Calculated properties

| Compound | Symmetry | Functional | Volume [Å³ per atom] |
|---|---|---|---|
| PdNi3Si2 | P4mm | MACE-MPA-0 (machine-learned potential) | 12.2 |